DFT-HSE06 gives N on O's site in amorphous InGaZnO4 (cooled at 3 K/ps) (Fermi level at the conduction band minimum, against ½N2 and ½O2) (remark: a learned potential made the glass; not checked against measurements, and a related check on crystals missed) a standard deviation over sites of the formation energy (charge +1) of 0.37 eV and a standard deviation over sites of the formation energy (charge -1) of 0.28 eV.